Calculated properties

compound, symmetry, case, theory, remark, ionisation energy [eV]
Pr2Be2GeO7, P-421m, "(101) surface, ending in Pr over 2 O, from the bulk band edges", HSE, 4f levels left out, 6.87
CaC2, I4/mmm, "(310) surface, ending in half a plane of CaC2 over CaC2, from the bulk band edges", HSE, -, 6.01
ZnMnS2, P3m1, "(10-10) surface, ending in MnS over ZnS, from the bulk band edges", r²SCAN, -, 5.85
SiH (0001), "P-3m1, No. 164", "top layer H, then Si, from the bulk band edges", HSE, -, 5.57
ordered Ba0.5Sr0.5As (10-11), "P-62m, No. 189", "top layer half a layer of Sr, then BaAs, from the bulk band edges", HSE, -, 3.10
WSeS, P-6m2, "(0001) surface, ending in Se over W, from the bulk band edges", HSE, -, 5.31
apatite-type Sr5V3O12F (10-11), -, "top layer half a layer of O, then Sr, O, half a layer of O and SrVO, from the bulk band edges", HSE, -, 7.07
NaLiCO3, P1, "(001) surface, ending in Na over Na and O, from the bulk band edges", r²SCAN, -, 4.81
chekhovichite (Bi2Te2O5(TeO3)2), -, "(001) face, top layer O, then half a layer of Te4O2 and O, from the bulk band edges", HSE, -, 5.98
SrAl2O(BO3)2 (01-12), "R-3c, No. 167", "top layer half a layer of O, then half a layer of Sr, half a layer of O and B, from the bulk band edges", HSE, -, 8.23
fluorite ThO2 (110), -, "top layer ThO2, then ThO2, from the bulk band edges", HSE, -, 5.67
KHgSbS3 (11-3), "C2/c, No. 15", "top layer half a layer of K, then S, from the bulk band edges", r²SCAN+rVV10, -, 4.89
Mg2SnGeN4, Pmn21, "(110) surface, ending in GeN over MgN, from the bulk band edges", HSE, -, 5.98
Ba3Sr4O7 (011), "Immm, No. 71", "top layer half a layer of Ba, then O, Ba, O and Sr, from the bulk band edges", r²SCAN, -, 3.00
Sr3V2H2O5 (103), "Immm, No. 71", "top layer H, then O, Sr and VO, from the bulk band edges", r²SCAN, -, 3.17
ordered Mg0.25Zn0.75S (001), "Pm, No. 6", "top layer ZnS, then MgS, from the bulk band edges", HSE, -, 7.18